Computed values

Ni(CH2CHCH2)2 adsorbed on Al/Ni-terminated NiAl(110) precovered with 12.8 Al per nm², 0.94 nm² cell | r2SCAN+rVV10//rev-vdW-DF2 (remark: the same calculation in rev-vdW-DF2 missed its lab check on clean surfaces; the surface itself rearranges; it binds differently on the clean surface) | adsorption energy difference from the bare surface (positive if weaker): -0.95 eV
Si on Ga's site with added H near the interface of pseudomorphic Al0.25Ga0.75N on GaN(0001), 3.6 Å into the GaN from interface 1, the Ga face, (0001), of GaN against Al0.25Ga0.75N | HISS (remark: one site in one model; the passivant doesn't stay bonded at the defect; the same calculation in HSE06 missed its lab check) | +2/0 CTL relative to the GaN VBM: 2.84 eV
NbB2 (P6/mmm), interstitial F, under 1 bar of F2, if no compound forms | RPBE on rescaled r2SCAN geometries (remark: not checked against measurements; the real crystal is probably full of vacancies, unlike this ideal one) | log10 of the equilibrium concentration of dissolved F in atoms per host atom at 100 °C: -56.4 | log10 of the equilibrium concentration of dissolved F in atoms per host atom at 400 °C: -33.3 | log10 of the equilibrium concentration of dissolved F in atoms per host atom at 800 °C: -22.5
BN (F-43m), vanadium (V, which isn't a vacancy) on B's site, net spin 1 μB at charge +1 and 2 μB at charge 0 | DD-r2SCAN (remark: such values missed their lab check) | E_em^vert (e⁻ capture, initial q = +1): 3.97 eV | vertical photoionisation energy for electron release from charge state 0: 5.08 eV | vertical emission energy for radiative hole capture at charge state 0: 1.60 eV | vertical hole photoionization energy of the defect in charge state +1: 2.71 eV
SiHBr3 adsorbed on Si-terminated ZrSi2(021) (axes c < a < b) | rev-vdW-DF2 (remark: this method missed its lab check) | E_ad (negative = bound): -0.49 eV | energy of formation from HBr(g), SiH4(g) and H2(g): -2.79 eV
reaction Cu(P(CH3)3)(Cp)* → Cu(cyclo[CCHCHCHCH])(P(CH3)3)* + H* on Cu(111) | harmonic transition-state theory on optB88-vdW//rev-vdW-DF2 (remark: the same calculation in rev-vdW-DF2 missed its lab check on barriers; an adsorbate's ring lies on the surface, and has nearly left its metal) | log10 of the backward rate constant in site⁻¹ s⁻¹ at 300 °C and unit coverages: 2.6
O interstitial in amorphous In-Zn-O (In:Zn = 1:5), mean over sites | HSE06 (relaxed in HSE06) (remark: a learned potential made the glass; not checked against measurements; it may sooner change its charge at most sites; a lower hop is often missed) | lowest single-hop barrier (charge -2, the spare oxide ion moves on): 1.14 eV | lowest single-hop barrier (charge 0, the O-O bond passes to another pair of O): 1.38 eV
Pr-doped polar orthorhombic ZrO2 (Pca2₁) with Pr on 12.5% of cation sites and charge-compensating vacancies on 3.12% of O sites, stress-free, one quasi-random Zr28Pr4O62 cell | r2SCAN (remark: not checked against measurements; the polar phase is strongly distorted) | unit-cell edge length a: 5.283 Å | lattice parameter b: 5.145 Å | lattice parameter c: 5.194 Å
IrAl3 (P63/mmc), freestanding 1.6-nm-diameter nanowire oriented along the [2-1-10] direction, 56 atoms per repeat, as Al42Ir14, 300 K, current along the wire | PBEsol + non-self-consistent spin-orbit coupling on rescaled r2SCAN geometries (remark: not checked against measurements; partly reconstructed from the ideal cut; a slightly lower magnetic state may exist) | G_ball: 7.75 G₀ | area-normalized ballistic conductance: 0.300 ×10¹⁵ S/m² | Sharvin conductance per unit area relative to the bulk value: 1.12 | σ/σ_bulk (same constant τ): 0.746
amorphous In-Ga-Zn oxide (In:Ga:Zn = 2:1:3), O atom (neighbours Zn at 1.95 Å (which has 4 O), Zn at 2.02 Å (5 O), Zn at 2.11 Å (5 O), In at 2.19 Å (5 O)), defect-free, quenched sample 2, 1 eV broadening, energy scale calibrated to ZnO's measured peak | r2SCAN with a full core hole (remark: not checked against measurements; a learned potential made the glass) | absolute height of the 1st of 2 peaks in the oxygen K-edge absorption spectrum: 1.28 Mb | peak absorption cross section at the oxygen K edge (2nd peak out of 2): 0.46 Mb
amorphous GeO2, one triplet O2 molecule, at one cell's lowest site, centred 3.15 Å from the nearest atom of the undisturbed glass, closest contact O to O 3.05 Å | PBE0-D3(BJ) on r2SCAN+rVV10 geometries (remark: not checked against measurements; a learned potential made the glass; the search can miss sites where the gas takes an electron or reacts) | E(host + dissolved gas) − E(host) − E(free gas): -0.24 eV
amorphous multicomponent oxide with In, Ga and Zn cations in a mole ratio of 1:2:1, Ga atom (bonded to 4 O; 3.61 Å from the defect) at an O vacancy holding one H (charge +1; as H on metal; the missing O was bonded to 1 In and 2 Ga; nearest metals Ga at 1.8 Å, Ga at 2.2 Å, In at 3.3 Å, In at 3.4 Å and Ga at 3.5 Å) | r2SCAN (remark: not checked against measurements; a learned potential made the glass; without the cell's charged background, about 0.2 eV higher per unit of positive charge; with the core hole its sign may differ) | initial-state Ga 1s core-level binding energy shift relative to the Ga average in the defect-free film: 0.62 eV | defect-induced initial-state shift in the Ga 1s binding energy of the same atom: 0.41 eV
Mo (Im-3m), cleavage through a sheet of Mn on Mo sites in the (100) plane, 2.52 Mn per nm² or 1 per 4 primitive cells of the plane, neutral cell, cut between atomic planes 1.58 Å apart | r2SCAN+rVV10 on r2SCAN geometries (remark: not checked against measurements; r2SCAN probably overstates the clean faces' magnetism) | Griffith work of fracture after relaxation (both fracture surfaces together): 6.95 J/m²
Nb substituted at the Ru position in non-crystalline Ru72B28, mean over sites | RPBE on r2SCAN geometries (remark: not checked against measurements; a learned potential made the glass) | substitutional energy with respect to bulk niobium and bulk ruthenium: -0.89 eV
Sc in place of one Si atom in the top plane of the Si-terminated NbSi2(10-12) surface | rev-vdW-DF2 (remark: this method missed its lab check on pure metals) | Sc-for-Si substitution energy vs. solid scandium and silicon: 0.45 eV | segregation energy E_seg with respect to the same type of site at a depth of 4.1 Å (negative if this site is favoured): -0.76 eV
nickel monosilicide (Pnma), pair of substitutional platinum (replacing nickel) and interstitial hydrogen atoms, MnP type structure, 96-site supercell, 3.38 Å apart, sharing 1 host neighbour, H beside 3 Ni and 2 Si | r2SCAN | minimum H-Ni distance: 1.66 Å
TiO2 (rutile, P4₂/mnm, clean (110) surface), reaction Ti* + 2 Zn(CH3)2(g) → [2 Zn in Ti's place]* + Ti(CH3)4(g) at a top Ti atom (originally bonded to 5 O), 1.15 nm² cell | rev-vdW-DF2//r2SCAN+rVV10 (remark: not checked against measurements; sensitive to the slab's thickness) | reaction energy for the conversion step: 3.92 eV
α-AlF3, (11-20) surface, ligand transfer F* + SiHCl(CH3)2 → Cl* + SiHF(CH3)2, which hands Cl to a top Al atom (originally bonded to 5 F), 1.39 nm² cell | ωB97M-V//r2SCAN+rVV10 (remark: not checked against measurements) | energy of the deepest well located, relative to the separated reactants: -1.56 eV
bilayer of a-HfO2 on top of a-InGa3Zn2O8, O vacancy with added N (charge +5; 0.3 Å into the amorphous HfO2 from the interface; nearest its centre are N at 0.0 Å, O at 1.2 Å and O at 1.3 Å) in a stack | PBEsol on HSE06 geometries (remark: atoms' shifts narrowly missed their lab check; one small model of the interface; includes a wider rearrangement of the stack; atoms move off their sites) | defect-induced initial-state Zn 2p CLS of a single atom at 2.8 Å from the centre of the defect: 1.11 eV | defect-induced initial-state Hf 4f CLS of a single atom at 3.2 Å from the centre of the defect: 0.69 eV | initial-state O 1s BE shift due to the defect for the atom with the 3rd highest of 3 distinct values 3.3 Å from its center: 0.42 eV | defect-induced ΔE_B(O 1s) (initial state, one atom 3.3 Å from the defect center, 2nd highest of 3 distinct values there): 0.59 eV | defect-induced chemical shift of the oxygen 1s binding energy (initial state, one atom, highest value among 3 environments at 3.3 Å from the defect centre): 0.74 eV | defect-induced initial-state Hf 4f CLS of a single atom at 3.4 Å from the centre of the defect: 0.59 eV
OsSc3C4 (Immm) | r2SCAN + SOC (remark: not checked against measurements; the lattice has imaginary phonons at 295 K in one or more functionals) | Sharvin conductance per unit area through the (001) plane: 0.178 ×10¹⁵ S/m² | Sharvin conductance per unit area through the (100) plane: 0.299 ×10¹⁵ S/m² | Sharvin conductance per unit area through the (010) plane: 0.614 ×10¹⁵ S/m² | Sharvin conductance per unit area through the (110) plane: 0.444 ×10¹⁵ S/m² | Sharvin conductance per unit area through the (101) plane: 0.296 ×10¹⁵ S/m² | Sharvin conductance per unit area through the (011) plane: 0.582 ×10¹⁵ S/m²
zirconium nitride (Fm-3m), iron diffusion by exchange with a vacancy, on N's site, paired with a vacancy of N | RPBE on r2SCAN geometries (remark: the same calculation in r2SCAN missed its lab check) | activation energy for diffusion with a frozen-in vacancy concentration: 2.47 eV
4H-SiC (11-20), clean, C atom (in CH3; bonded to 3 H, and to Si of the surface) of reacted InMe3 (split into CH3In (on C and Si), CH3 (on Si) and CH3 (on C)), coverage 0.93 per nm² | HSE06 ΔSCF on r2SCAN+rVV10 geometries (remark: not checked against measurements; other products may be lower) | C 1s core-level shift (CLS) referenced to C with 3 H and one In as bonded neighbors in the free TMIn molecule: -0.69 eV
regular Si-O bonding site near the all-amorphous interface of HfO2 on SiO2, 1.3 Å into the amorphous SiO2 from interface 1, total charge 0, reaction: among the atoms of Si-O + HCl, a step that breaks Cl-H and forms O-H and Si-Cl | r2SCAN + harmonic transition-state theory (remark: one path at one site in one model; a more direct path may be much lower; more than one step, with one saddle converged; only H's modes are counted, with one too many at the saddle; no tunnelling; not checked against measurements) | factor by which the forward reaction is faster with hydrogen than with deuterium at 125 °C: 1.2 | factor by which the forward reaction is faster with hydrogen than with deuterium at 400 °C: 1.1
wurtzite gallium nitride, pair made of silicon on the gallium site and indium on the gallium site, charge +1, atom: In with 4 N at 2.10 to 2.15 Å, part of the defect | HSE06 ΔSCF on r2SCAN geometries (remark: such values missed their lab check, which had only other elements) | In 3d BE shift referenced to the indium-on-gallium defect with charge 0: 0.51 eV
Ti 3-mer on clean Si(100) reconstructed p(2×2) with buckled dimers, lowest form found, unreacted with the surface | PBEsol (remark: the same calculation in r2SCAN+rVV10 missed its lab check; may include a change of the surface itself; an atom lies within the surface; the intact adatom is only metastable; rests on an intact structure that is metastable against reacting with the surface; the flat form isn't level) | binding energy per atom relative to isolated adatoms (positive = bound): -0.24 eV | energy cost of splitting off one atom as an isolated adatom: 0.24 eV
gas-phase ion-pair formation e⁻ + SnCl3(SMe) → SnCl3⁻ + SMe⁺ (rearranged) + e⁻ | PBE0-D3(BJ)//ωB97X-D3(BJ) (remark: not checked against measurements) | thermochemical onset at 0 K: 6.68 eV
rhombohedral BTO (R3m), platinum on the titanium site | DD-RSH-CAM | full width at half maximum of the emission band at 300 K for hole capture at charge -1: 0.82 eV
zincite (zinc oxide), pair made of sulfur on the oxygen site and silver on the zinc site, charge 0, spin 1/2, about C3v symmetry, nucleus: Zn with 4 O at 1.95 to 2.01 Å, 2.95 Å from the atom with the most spin, mean of 3 alike | DD-PBE0 on HSE06 geometries (remark: the isotropic part lacks core polarization) | isotropic part of the zinc-67 hyperfine coupling: -3.33 MHz | axial component (A∥ − A_iso)/2 of the ⁶⁷Zn hyperfine tensor: 0.25 MHz
interfacial Ag at coincident Mo(110)/Ti(0001), one solute atom per 1.05 nm², matched at 15:14 surface cells, rotated by 0.4°, Ti strained by 1.4% and -0.6% | r2SCAN (remark: this method missed its lab check; an idealized interface, with no sites tried inside the Ti; the partner has distorted; a lower, rearranged form isn't counted; the host has moments that may be an artifact) | effect of solute on work of separation, per solute atom, Rice-Wang (positive = cohesion-enhancing, negative = embrittling), Ti-side fracture surface carrying the solute: -1.28 eV | areal change in interface separation energy caused by the solute, solute left on the Ti surface: -0.19 J/m²
Ca-doped polar orthorhombic ZrO2 (Pca2₁) with Ca on 6.25% of cation sites and charge-compensating vacancies on 3.12% of O sites, clamped to the polar phase's (001) plane at -2% biaxial strain, in its own lowest orientation, one quasi-random Zr30Ca2O62 cell | r2SCAN+rVV10 | effective coordination number around Ca: 6.8 | average bond distance of Ca to its bonded neighbors: 2.355 Å | effective coordination number around Zr: 6.6 | average bond distance of Zr to its bonded neighbors: 2.132 Å | effective coordination number around O: 3.4 | average bond distance of O to its bonded neighbors: 2.139 Å
titanium silicon carbide (P63/mmc), gold interstitial | PBEsol on r2SCAN geometries (remark: not checked against measurements) | E_sol(Au) vs. bulk Au: 1.40 eV
zinc-blende gallium phosphide (F-43m), pair made of the phosphorus vacancy and magnesium on the gallium site, charge +1, spin 1/2, about C3v symmetry, nucleus: P with 3 Ga at 2.32 to 2.35 Å and 1 Mg at 2.46 Å, 4.65 Å from the atom with the most spin, mean of 3 alike | DD-PBE0 on HSE06 geometries (remark: this charge is never the stable one; the isotropic part lacks core polarization) | isotropic component of the phosphorus-31 hyperfine tensor: 3.14 MHz | ³¹P anisotropic hyperfine coupling constant b (A∥ = a + 2b): 4.36 MHz